We ran r²SCAN with spin–orbit coupling + Boltzmann transport with a constant relaxation time on cubic Laves phase CaPt2 (r2SCAN structure) (remark: the same calculation in r2SCAN missed its lab check on Hall coefficients for a constant mean free path; the mean Hall coefficient's sign depends on the scattering that is assumed) and found that its ordinary weak-field Hall coefficient at 295 K (negative if electron-like) is 2.45 ×10⁻¹⁰ m³/C.

We ran r²SCAN with spin–orbit coupling + Boltzmann transport with a constant mean free path on hexagonal Zr2NiAs2 in P63/mmc (r2SCAN structure) (remark: the same calculation in r2SCAN missed its lab check) and found that its ordinary weak-field Hall coefficient at 295 K (negative if electron-like) (field along a) is -26.8 ×10⁻¹⁰ m³/C, its ordinary weak-field Hall coefficient at 295 K (negative if electron-like) (field along c) is -29.5 ×10⁻¹⁰ m³/C and its ordinary weak-field Hall coefficient at 295 K (negative if electron-like) (averaged over directions) is -27.7 ×10⁻¹⁰ m³/C.

We ran r²SCAN + Boltzmann transport with a constant mean free path on L10 titanium monoaluminide (r2SCAN structure) (remark: this method missed its lab check; a component's sign depends on the scattering that is assumed; the bands' parts of the mean Hall coefficient nearly cancel, so unequal scattering could change even its sign) and found that its ordinary weak-field Hall coefficient at 295 K (negative if electron-like) (field along a) is -0.352 ×10⁻¹⁰ m³/C, its ordinary weak-field Hall coefficient at 295 K (negative if electron-like) (field along c) is 0.357 ×10⁻¹⁰ m³/C and its ordinary weak-field Hall coefficient at 295 K (negative if electron-like) (averaged over directions) is -0.115 ×10⁻¹⁰ m³/C.

We ran PBEsol + Boltzmann transport with a constant relaxation time on MAX-phase Ti2GaN (r2SCAN structure) (remark: the same calculation in r2SCAN missed its lab check on Hall coefficients for a constant mean free path) and found that its ordinary weak-field Hall coefficient at 295 K (negative if electron-like) (field along a) is -6.46 ×10⁻¹⁰ m³/C, its ordinary weak-field Hall coefficient at 295 K (negative if electron-like) (field along c) is -5.27 ×10⁻¹⁰ m³/C and its ordinary weak-field Hall coefficient at 295 K (negative if electron-like) (averaged over directions) is -6.06 ×10⁻¹⁰ m³/C.